First-principles data

Formula & Case & Method & Remark & Result \\
\hline
H$_3$PO$_4$/H$_3$O⁺ etching step on Si(OH)$_2$-O in the Si(OH)$_2$O(SiH$_2$O)$_4$ ring model of SiO$_2$, cleaving its Si-O bond in water & reactants plus 3 explicit H2O, preformed etchant complex conc. 1 M, associative mechanism & r²SCAN-D4/SMD//B3LYP-D4 & this method missed its lab check & Gibbs energy of the reactant complex relative to the separated reactants (25 °C) 19.2 kJ/mol; Gibbs energy of the first transition state relative to the separated reactants (Si-O forms, 25 °C) 64.2 kJ/mol; Gibbs energy of the first intermediate relative to the separated reactants (adduct, 25 °C) 48.7 kJ/mol; Gibbs energy of the second transition state relative to the separated reactants (H transfer, 25 °C) 56.5 kJ/mol; Gibbs energy of the second intermediate relative to the separated reactants (adduct, 25 °C) 60.4 kJ/mol; Gibbs energy of the product complex relative to the separated reactants (25 °C) 31.0 kJ/mol \\
aqueous reaction Si(NH$_2$)$_3$-NH$_2$ + OH⁻ (Si–N scission, SiN_x cluster model) & 6 extra explicit H2O, [etchant] = 1 M, associative pathway & ωB97M-V/C-PCM//B3LYP-D4 & this method missed its lab check & Gibbs energy of the reactant complex relative to the separated reactants (25 °C) 30.3 kJ/mol; Gibbs energy of the first transition state relative to the separated reactants (Si-O forms, 25 °C) 71.0 kJ/mol; Gibbs energy of the first intermediate relative to the separated reactants (adduct, 25 °C) 43.0 kJ/mol; Gibbs energy of the second intermediate relative to the separated reactants (adduct, 25 °C) 16.9 kJ/mol; Gibbs energy of the third intermediate relative to the separated reactants (adduct, 25 °C) 27.7 kJ/mol; Gibbs energy of the product complex relative to the separated reactants (25 °C) -39.1 kJ/mol \\
cleavage of the Si-C bond in Si(OH)$_3$-CF$_3$ by aqueous F⁻, a cluster model for as-deposited and plasma-treated low-k dielectrics & 3 extra explicit H2O, [etchant] = 1 M, associative pathway & r²SCAN-D4/SMD//B3LYP-D4 & this method missed its lab check & Gibbs energy of the reactant complex relative to the separated reactants (25 °C) -6.1 kJ/mol; Gibbs energy of the first transition state relative to the separated reactants (Si-F forms, 25 °C) 8.5 kJ/mol; Gibbs energy of the intermediate relative to the separated reactants (adduct, 25 °C) -22.4 kJ/mol; Gibbs energy of the second transition state relative to the separated reactants (Si-C breaks and H transfer, 25 °C) 45.4 kJ/mol; Gibbs energy of the product complex relative to the separated reactants (25 °C) -94.1 kJ/mol \\
Al–Sb bond scission in AlCl₂(H₂O)-SbH₂, a molecular model of AlSb, via acidic hydrolysis with H₃O⁺ in water & 3 additional explicit water molecules, 1 M etchant, hydrolysis & PBE0-D3(BJ)/SMD//B3LYP-D4 & this method missed its lab check; includes the metal's uptake of water; the metal may hold too few waters & Gibbs energy of the reactant complex relative to the separated reactants (25 °C) 15.2 kJ/mol; Gibbs energy of the transition state relative to the separated reactants (Al-Sb breaks and H transfer, 25 °C) 44.7 kJ/mol; Gibbs energy of the product complex relative to the separated reactants (25 °C) -67.5 kJ/mol \\
the aqueous cleavage of the Ti-O bond of Ti(OH)3-OTi(OH)3 (a cluster model of TiO2) by acetic acid & 3 further explicit waters, etchant at 1 mol/L, a path on which the metal first binds the new group & r²SCAN-D4/SMD//B3LYP-D4 & this method missed its lab check; includes the metal's uptake of water; the metal may hold too few waters; forms with a further bridge, which can be much lower, were left out & Gibbs energy of the reactant complex relative to the separated reactants (25 °C) -13.3 kJ/mol; Gibbs energy of the first transition state relative to the separated reactants (Ti-O forms, 25 °C) -2.6 kJ/mol; Gibbs energy of the first intermediate relative to the separated reactants (with the bond whole and a new group other than water on the metal, 25 °C) -23.1 kJ/mol; Gibbs energy of the second transition state relative to the separated reactants (H transfer, 25 °C) -7.7 kJ/mol; Gibbs energy of the second intermediate relative to the separated reactants (with the bond whole and a new group other than water on the metal, 25 °C) -9.7 kJ/mol; Gibbs energy of the product complex relative to the separated reactants (25 °C) 20.8 kJ/mol \\
aqueous cleavage of the Si-O bond of SiF3-OAl(OH)3⁻ (a cluster model of a silicate of Al) by water (helped by H3PO4) & 3 extra explicit H2O, [etchant] = 1 M, associative pathway & r²SCAN-D4/SMD//B3LYP-D4 & this method missed its lab check; includes the metal's uptake of water; the metal may hold too few waters; forms with a further bridge, which can be much lower, were left out & Gibbs energy of the reactant complex relative to the separated reactants (25 °C) -12.4 kJ/mol; Gibbs energy of the first transition state relative to the separated reactants (Si-O forms and H transfer, 25 °C) 14.8 kJ/mol; Gibbs energy of the first intermediate relative to the separated reactants (adduct, 25 °C) -11.2 kJ/mol; Gibbs energy of the second transition state relative to the separated reactants (2 H transfers, 25 °C) -9.5 kJ/mol; Gibbs energy of the second intermediate relative to the separated reactants (adduct, 25 °C) -16.0 kJ/mol; Gibbs energy of the third transition state relative to the separated reactants (Si-O forms, 25 °C) 15.4 kJ/mol \\
H$_2$SO$_5$(aq) oxidation of the Si–C bond of the SiC or SiCO cluster model Si(OH)F$_2$–CH$_2$SiH$_3$ & nonconcerted oxidation, 3 additional explicit H₂O, 1 M preformed etchant complex & LC-ωPBE-D3(BJ)/SMD//B3LYP-D4 & this method missed its lab check & Gibbs energy of the reactant complex relative to the separated reactants (25 °C) 21.0 kJ/mol; Gibbs energy of the intermediate relative to the separated reactants (adduct, 25 °C) 65.0 kJ/mol; Gibbs energy of the second transition state relative to the separated reactants (C-O forms, Si-C breaks, O-O breaks and H transfer, 25 °C) 151.8 kJ/mol; Gibbs energy of the product complex relative to the separated reactants (25 °C) -304.0 kJ/mol \\
W–N bond cleavage in WO$_2$(OH)-NHWO$_2$OH (a cluster model of an oxidized tungsten nitride surface) by HF in aqueous solution & 3 added explicit waters, c(etchant) = 1 mol/L, via initial addition of the new group to the metal & LC-ωPBE-D3(BJ)/SMD//B3LYP-D4 & this method missed its lab check; includes the metal's uptake of water; the metal may hold too few waters; forms with a further bridge, which can be much lower, were left out & Gibbs energy of the reactant complex relative to the separated reactants (25 °C) -39.8 kJ/mol; Gibbs energy of the first transition state relative to the separated reactants (W-F forms, 25 °C) -28.7 kJ/mol; Gibbs energy of the intermediate relative to the separated reactants (with the bond whole and a new group other than water on the metal, 25 °C) -31.5 kJ/mol; Gibbs energy of the product complex relative to the separated reactants (25 °C) -123.7 kJ/mol \\
F⁻-induced Si–C bond rupture in SiF$_3$-CH$_2$Si(OH)$_3$ (a molecular model of SiC or SiCO) in aqueous media & 3 extra explicit H2O, [etchant] = 1 M, associative pathway & ωB97M-V/SMD//B3LYP-D4 & this method missed its lab check & Gibbs energy of the reactant complex relative to the separated reactants (25 °C) 15.6 kJ/mol; Gibbs energy of the first transition state relative to the separated reactants (Si-O forms and H transfer, 25 °C) 36.3 kJ/mol; Gibbs energy of the first intermediate relative to the separated reactants (adduct, 25 °C) 9.8 kJ/mol; Gibbs energy of the second transition state relative to the separated reactants (Si-F forms and 3 H transfers, 25 °C) 56.7 kJ/mol; Gibbs energy of the second intermediate relative to the separated reactants (adduct, 25 °C) 6.4 kJ/mol; Gibbs energy of the third transition state relative to the separated reactants (Si-C breaks and H transfer, 25 °C) 99.8 kJ/mol \\
cleavage of the Si–O bond in Si(CH$_3$)(OH)$_2$-OSiH$_3$, a molecular model of low-k organosilicate glass, by aqueous H$_3$PO$_4$ + H$_3$O⁺ & reactants plus 3 explicit H2O, preformed etchant complex conc. 1 M, associative mechanism & r²SCAN-D4/SMD//B3LYP-D4 & this method missed its lab check & Gibbs energy of the reactant complex relative to the separated reactants (25 °C) 17.0 kJ/mol; Gibbs energy of the first transition state relative to the separated reactants (Si-O forms and H transfer, 25 °C) 75.8 kJ/mol; Gibbs energy of the intermediate relative to the separated reactants (adduct, 25 °C) 70.9 kJ/mol; Gibbs energy of the second transition state relative to the separated reactants (Si-O breaks and H transfer, 25 °C) 76.6 kJ/mol; Gibbs energy of the product complex relative to the separated reactants (25 °C) 33.3 kJ/mol \\
aqueous oxidation of the Si-Ge bond of Si(OH)2-Ge on an edge of a ten-atom cage cut from silicon and capped with H, as on a (100) face, with Si elsewhere (a cluster model of SiGe) by H2O2 & 3 additional explicit water molecules, 1 M etchant, stepwise oxidation & ωB97M-V/SMD//B3LYP-D4 & this method missed its lab check & Gibbs energy of the reactant complex relative to the separated reactants (25 °C) 15.3 kJ/mol; Gibbs energy of the first intermediate relative to the separated reactants (adduct, 25 °C) 60.6 kJ/mol; Gibbs energy of the second transition state relative to the separated reactants (2 H transfers, 25 °C) 70.5 kJ/mol; Gibbs energy of the second intermediate relative to the separated reactants (adduct, 25 °C) 45.4 kJ/mol; Gibbs energy of the third transition state relative to the separated reactants (Ge-O forms, Si-Ge breaks, O-O breaks and 3 H transfers, 25 °C) 80.8 kJ/mol; Gibbs energy of the product complex relative to the separated reactants (25 °C) -434.8 kJ/mol \\
the aqueous cleavage of the Si-O bond of Si(OH)3-OH by acid hydrolysis with H3O⁺ & 4 further explicit waters, etchant at 1 mol/L, associative path & DLPNO-CCSD(T)/CBS//B3LYP-D4 plus ωB97M-V/SMD solvation & this method missed its lab check; probably too high, as the hydronium must stay beside the bond & Gibbs energy of the reactant complex relative to the separated reactants (25 °C) 31.4 kJ/mol; Gibbs energy of the intermediate relative to the separated reactants (adduct, 25 °C) 67.8 kJ/mol; Gibbs energy of the second transition state relative to the separated reactants (Si-O breaks and 2 H transfers, 25 °C) 75.8 kJ/mol; Gibbs energy of the product complex relative to the separated reactants (25 °C) 23.1 kJ/mol \\
the aqueous cleavage of the Si-Ge bond of SiH2(GeH3)-GeH3 (a cluster model of SiGe) by HF & 2 further explicit waters, etchant at 1 mol/L, associative path & LC-ωPBE-D3(BJ)/SMD//B3LYP-D4 & this method missed its lab check & Gibbs energy of the reactant complex relative to the separated reactants (25 °C) 26.8 kJ/mol; Gibbs energy of the first transition state relative to the separated reactants (Si-F forms and 2 H transfers, 25 °C) 116.9 kJ/mol; Gibbs energy of the intermediate relative to the separated reactants (adduct, 25 °C) 112.0 kJ/mol; Gibbs energy of the second transition state relative to the separated reactants (Si-Ge breaks and H transfer, 25 °C) 118.9 kJ/mol; Gibbs energy of the product complex relative to the separated reactants (25 °C) -27.1 kJ/mol \\
aqueous cleavage of the B-O bond of [BF3-OSiH3]⁻ (a cluster model of borosilicate glass) by acid hydrolysis with H3O⁺ & adduct-free direct pathway, 1 M etchant, 3 added explicit waters & r²SCAN-D4/SMD//B3LYP-D4 & this method missed its lab check & Gibbs energy of the reactant complex relative to the separated reactants (25 °C) 10.6 kJ/mol; Gibbs energy of the transition state relative to the separated reactants (B-O forms, B-O breaks and H transfer, 25 °C) 99.9 kJ/mol; Gibbs energy of the product complex relative to the separated reactants (25 °C) 20.5 kJ/mol \\
oxidation of the In–P bond in the InP cluster model In(OH)$_2$(H$_2$O)-PH$_2$ by H$_2$O$_2$ in aqueous solution & stepwise oxidation, etchant concentration 1 mol/L, no extra explicit H2O & PBE0-D3(BJ)/SMD//B3LYP-D4 & this method missed its lab check; includes the metal's uptake of water; the metal may hold too few waters & Gibbs energy of the reactant complex relative to the separated reactants (25 °C) 0.5 kJ/mol; Gibbs energy of the first transition state relative to the separated reactants (2 H transfers, 25 °C) 96.3 kJ/mol; Gibbs energy of the first intermediate relative to the separated reactants (with the bond whole and no new group other than water on the metal, 25 °C) 44.1 kJ/mol; Gibbs energy of the second transition state relative to the separated reactants (In-O forms and H transfer, 25 °C) 78.0 kJ/mol; Gibbs energy of the second intermediate relative to the separated reactants (with the bond whole and a new group other than water on the metal, 25 °C) 46.5 kJ/mol; Gibbs energy of the third transition state relative to the separated reactants (P-O forms, In-P breaks, O-O breaks and H transfer, 25 °C) 113.1 kJ/mol \\
HCl-mediated Ga–O bond scission in the Ga$_2$O$_3$ model cluster GaCl$_2$(H$_2$O)-OGa(OH)$_2$(H$_2$O) in water & reactants plus 3 explicit H2O, preformed etchant complex conc. 1 M, incoming group attaches to the metal first & ωB97M-V/C-PCM//B3LYP-D4 & this method missed its lab check; includes the metal's uptake of water; the metal may hold too few waters; forms with a further bridge, which can be much lower, were left out & Gibbs energy of the reactant complex relative to the separated reactants (25 °C) -50.5 kJ/mol; Gibbs energy of the first transition state relative to the separated reactants (Ga-Cl forms, 25 °C) -14.9 kJ/mol; Gibbs energy of the intermediate relative to the separated reactants (with the bond whole and a new group other than water on the metal, 25 °C) -43.6 kJ/mol; Gibbs energy of the second transition state relative to the separated reactants (Ga-O breaks, 25 °C) -21.2 kJ/mol; Gibbs energy of the product complex relative to the separated reactants (25 °C) -29.1 kJ/mol \\